We ran r²SCAN+rVV10 on Cl3OOs (#136) and found that its hole effective mass in the ab plane is 33 m_0 and its hole effective mass along the c axis is 0.41 m_0.